DFT results

surface reaction Zn(C2H5)Cl_ads → Zn(C2H5)_ads + Cl_ads on single-crystal Mo(110) / harmonic transition-state theory on rev-vdW-DF2 (remark: this method missed its lab check on barriers; no saddle, as the path falls straight to the products; a reactant or product has no intact minimum) / log10(k_rev/s⁻¹) at 300 °C, per site at unit coverages 3.9